Calculated properties

pristine AlN(10-10), C atom (bonded to 3 H and C; C-C 1.53 Å; one of 3 alike) of intact adsorbed SiH3(NiPr2), at a coverage of 1.08/nm²; r2SCAN+rVV10 (remark: at best metastable, as a reacted form is lower); d(C–H): 1.09 Å; height along the surface normal, measured from the adsorbate-free slab's topmost heavy atom: 3.7 Å
cubic AlOs (space group Pm-3m, #221), freestanding NW (wire axis ∥ [110], D = 0.57 nm), 8-atom Al4Os4 repeat unit; r2SCAN (remark: partly reconstructed from the ideal cut); Fermi-level density of states D(E_F) after broadening (E_F lying in the energy gap): 0.146 states/(eV atom)
the reaction SiClI2* → SiI2* + Cl* on Sc/Si-terminated ScSi(010) (axes c < a < b); harmonic transition-state theory on r2SCAN+rVV10//rev-vdW-DF2 (remark: the same calculation in rev-vdW-DF2 missed its lab check on barriers; a reactant or product has no intact minimum; further bonds break past the saddle); decadic logarithm of the forward rate coefficient in s⁻¹ at 200 °C: 6.9; decadic logarithm of the forward rate coefficient in s⁻¹ at 300 °C: 7.9; decadic logarithm of the forward rate coefficient in s⁻¹ at 400 °C: 8.6
amorphous Si3N4 with NH2 and NH surface densities of 4.3 and 4.3 nm⁻², respectively, C atom (in a molecule with no bond to the surface; bonded to 3 H and Si; one of 2 alike) of intact adsorbed SiMe2(NMe2)2, at a coverage of 0.86/nm²; r2SCAN ΔSCF on r2SCAN+rVV10 geometries (remark: not checked against measurements; one small patch, and a learned potential made the glass; the surface is metastable, as it has a lower form); carbon 1s core-level shift (CLS) vs. the C atom with 3 H and one Si as nearest neighbours in the free SiMe2(NMe2)2 molecule: -0.57 eV; C 1s XPS binding energy shift due to initial-state effects, relative to C attached to 3 H and Si in bis(dimethylamino)dimethylsilane (BDMADMS) vapor: 0.16 eV; final-state screening contribution to the C 1s core-level shift vs C bound to 3 H and one Si in gaseous bis(dimethylamino)dimethylsilane: -0.73 eV
silicon–oxygen bond rupture by the combined action of HF and HCl in water for the Si(OSiH3)(CH3)2–OSiH3 cluster representing a low-k organosilicate, 3 extra explicit H2O, [preassociated etchant] = 1 M, associative mechanism; r2SCAN-D4/SMD//B3LYP-D4 (remark: this method missed its lab check); Gibbs free energy of activation ΔG‡ at 25 °C for the greatest climb from the reactants or any previously reached minimum: 77.7 kJ mol⁻¹; base-10 logarithm of the per-bond Eyring rate in s⁻¹ at 25 °C and a pre-associated etchant concentration of 1 mol L⁻¹: -0.8
a shorted capacitor of wurtzite Zn0.67Mg0.33O (0001) between B-ended TiB2(0001) electrodes, 8 cation planes thick, ordered alloy with zigzag chains of the rarer cation, AlB2-type TiB2 strained to fit the film, abrupt single-domain model; r2SCAN+rVV10 (remark: not checked against measurements; the electrode is strained by up to 7.3%; an electrode reconstructed; carriers spilled into the film in r2SCAN+rVV10, so barriers and fields reflect a pinned band edge, not the interface); ratio of the out-of-plane polarization in the middle of the film to that of the bulk: 107 %
low-cristobalite SiO2 (101) facet carrying trimethylsilyloxy groups at 2.4/nm² and OH at 2.4/nm², C atom (in a molecule with no bond to the surface; bonded to 3 H and C; one of 4 alike) of intact adsorbed Zr(NEtMe)4, at a coverage of 0.61/nm²; HSE06 ΔSCF on r2SCAN+rVV10 geometries (remark: not checked against measurements; one of several forms of this termination); C 1s chemical shift with respect to C bonded to 3 H and C in TEMAZ vapor: -0.61 eV
*C2H6 → *C2H5 + *H on the Al/Ru-terminated RuAl(110) facet; rev-vdW-DF2 (remark: this method missed its lab check); reaction barrier measured from the adsorbed reactant: 0.63 eV; E_TS relative to the gas-phase reactant: 0.26 eV
the reaction Ti(N(CH3)2)2Cl2* → Ti(N(CH3)2)Cl2* + N(CH3)2* on Si-terminated C54-TiSi2(111) precovered with 5.1 I per nm², 1.36 nm² cell; harmonic transition-state theory on rev-vdW-DF2 (remark: this method missed its lab check on clean surfaces' barriers; the surface itself rearranges; only an estimate, as no saddle converged; may be too fast, as any rise to the separated fragments isn't counted); decadic logarithm of the forward rate coefficient in s⁻¹ at 200 °C: 1.6; decadic logarithm of the forward rate coefficient in s⁻¹ at 300 °C: 3.2; decadic logarithm of the forward rate coefficient in s⁻¹ at 400 °C: 4.4
gaseous AlMe3(thf), name: trimethyl(tetrahydrofuran)aluminium; binary-encounter-Bethe (BEB) theory on G0W0 levels//ωB97X-D3(BJ) (remark: not checked against measurements); total electron ionization cross section at 70 eV: 25.9 Å²; total electron ionization cross section at 100 eV: 25.0 Å²; total electron ionization cross section at 200 eV: 19.6 Å²; total electron ionization cross section at 500 eV: 11.3 Å²; total electron ionization cross section at 1000 eV: 6.85 Å²
the reaction Al(iPr-amd)(C2H5)* → Al(iPr-amd)* + C2H5* on Al-terminated NiAl(100), iPr-amd: N,N'-diisopropylacetamidinate; rev-vdW-DF2 (remark: this method puts whole depositions too far uphill); ΔE_r (each adsorbed species calculated separately): -0.09 eV
3C-CSi (space group F-43m, #216), Rh on the Si site, 3C polytype, charge 0, spin 1/2, about C3v symmetry, nucleus: C with 4 Si at 1.88 to 1.89 Å, 4.76 Å from the atom with the most spin, mean of 3 alike; HSE06; ¹³C isotropic hyperfine parameter a_iso: 12.5 MHz; b(¹³C) (where A∥ = a + 2b): 1.63 MHz; integrated spin magnetization in the atom's Voronoi volume: 0.015 electrons; s-orbital spin population in the atom's PAW sphere: 0.002 electrons; p-projected spin magnetization within the atom's PAW sphere: 0.008 electrons
clean Ru(0001) surface, band of the W-F stretch of F bonded to Ru and W (2 modes per cell) at the reacting site after the step WF4* → WF3* + F* (earlier: WF6 dissociates at its bond to F, then the fragment gives F to the face), simulation cell of 1.0 nm²; rev-vdW-DF2 (remark: such values missed their lab check in r2SCAN+rVV10; the product may have lower forms); mean harmonic wavenumber weighted by IR intensity: 494 1/cm
reaction AlH3(N(CH3)3)* → AlH2(N(CH3)3)* + H* on Al-terminated γ-TiAl(110) precovered with 8.8 CH3 per nm², A = 1.37 nm²; harmonic transition-state theory on rev-vdW-DF2 (remark: this method missed its lab check on clean surfaces' barriers; the surface itself rearranges; the layer rearranges into a lower form than its reference; it may split as it lands; counts from the reactant's rearranged layer; the search may have missed a lower arrangement of the layer; may include a further rebuilding of the surface; the layer is metastable; may be too fast, as any rise to the separated fragments isn't counted); decadic logarithm of the forward rate coefficient in s⁻¹ at 200 °C: 5.1; decadic logarithm of the forward rate coefficient in s⁻¹ at 300 °C: 6.5; decadic logarithm of the forward rate coefficient in s⁻¹ at 400 °C: 7.5
F-covered bixbyite In2O3(111) with 3.4 F atoms per nm², ligand transfer F* + Ga(NMe2)3 → NMe2* + GaF(NMe2)2, which hands NMe2 to a top In atom (originally bonded to 3 O and 3 F), cell area 1.78 nm²; HSE06-D3(BJ)//r2SCAN+rVV10 (remark: r2SCAN+rVV10 missed its lab check on barriers; a higher saddle may lie on the way); energy of the TS referenced to the separated reactants: -0.79 eV
hydroxylated α-Al2O3(0001) surface with 15.3 bridging OH groups per nm², N atom (in C4H13AlN; bonded to 3 C and Al) of the adsorbed product of the step O-H* + AlH3(NEtMe2) → O-AlH2(NEtMe2)* + H2, at a coverage of 0.73/nm²; r2SCAN ΔSCF on r2SCAN+rVV10 geometries (remark: its lab check passed, but had no case like this; the product may have lower forms); N 1s core ionization energy (relative to the vacuum level of the surface with no adsorbate, calibrated using one experimental peak): 404.44 eV
aqueous conversion of [CrO3(H3PO4)] (tetrahedral, singlet, ligand bound by 1 phosphoryl O, protonated at phosphoryl O ×3) to [CrO2(H2PO4)(OH)] (tetrahedral, singlet, ligand bound by 1 phosphoryl O, protonated at phosphoryl O ×2), balanced by liquid water; ligand, in any protonation state: phosphate; ωB97M-V/SMD//B3LYP-D4 with no outer waters (remark: not checked against measurements); standard ΔG at 25 °C: 9.3 kJ mol⁻¹
cubic Sc2O3 (space group Ia-3), Al on Sc's site next to F on O's site, in its lowest form at each charge; HSE06 (remark: the supercell may bias an open shell's anisotropy; a charge isn't stable at this strain; not checked against measurements); change in defect formation energy at +2% biaxial strain in the (001) plane, most favorable orientation, charge state 0: 104 meV
2H-MoSe2 (space group P6_3/mmc, #194), Mn on the Mo site, using elemental reference phases for the atomic chemical potentials; HSE06 (remark: a hybrid suits this metal reservoir poorly; not checked against measurements); formation energy with the Fermi level at midgap: 1.94 eV; stable charge state q at midgap E_F: 0.00 e; defect formation energy of the +1 charge state for E_F at the valence band edge: 1.63 eV; defect formation energy of the 0 charge state for E_F at the valence band edge: 1.94 eV; defect formation energy of the -1 charge state for E_F at the valence band edge: 2.72 eV; defect formation energy of the -3 charge state for E_F at the valence band edge: 5.02 eV
the gas-phase protolysis SiF(OCH3)3 + HF → SiF2(OCH3)2 + CH3OH; CCSD(T)//ωB97X-D3(BJ) (remark: the same calculation in ωB97M-V missed its lab check on activation energies); activation enthalpy at 298 K relative to the separated reactants on the singlet surface: 55.2 kJ mol⁻¹
reaction MoHCp(CO)3* → MoH(CO)3* + (Cp)* on Mo(110) precovered with 11.4 O per nm², A = 1.75 nm²; harmonic transition-state theory on r2SCAN+rVV10//rev-vdW-DF2 (remark: the same calculation in rev-vdW-DF2 missed its lab check on clean surfaces' barriers; the layer has a lower arrangement that the search missed; the barrier may be far too high, as the path may not begin at the reactant's lowest pose; the layer rearranges into a higher form than its reference, and a lower one may exist; DFT didn't follow the whole path; may be too fast, as any rise to the separated fragments isn't counted); log10 of the reactive sticking coefficient at 300 °C, neglecting site blocking by the layer: -15.3
amorphous indium gallium zinc oxide with an atomic ratio of In:Ga:Zn = 2:1:3, O atom (bonded to 2 In, 1 Ga and 1 Zn; 3.54 Å from the defect) at interstitial H (charge -1; as H on metal; nearest metals Zn at 1.7 Å, In at 1.9 Å, Zn at 2.9 Å, Zn at 3.4 Å and Ga at 3.5 Å); HSE06 on r2SCAN geometries (remark: such values missed their lab check; a learned potential made the glass; usually not the lowest form at this charge; includes a lasting rearrangement of the glass); ¹⁷O C_Q: -1.59 MHz
(111)-oriented Si slab terminated with one H per top atom and then given 5.2 I-for-H substitutions per nm², recoil ejection of SiI from the surface, outward momentum normal to the surface imparted to the entire SiI moiety, attached via 3 Si–Si bonds with its Si lying 2.45 Å beneath the topmost atom, 1.15 nm² simulation cell, 0 K; r2SCAN (remark: this method missed its lab check on differences between elements' cohesive energies); neutral SiI removal energy at frozen geometry: 5.98 eV
non-crystalline Ga-Zn oxide of metal composition Ga:Zn = 1:5, O atom (bonded to 1 Ga and 2 Zn; 3.04 Å from the defect) at an O vacancy (charge +2; the missing O was bonded to 1 Ga and 3 Zn; nearest metals Zn at 2.3 Å, Zn at 2.4 Å, Zn at 2.5 Å, Ga at 3.1 Å and Zn at 3.4 Å); HSE06 on r2SCAN geometries (remark: such values missed their lab check; a learned potential made the glass; includes a lasting rearrangement of the glass); ¹⁷O C_Q: -5.07 MHz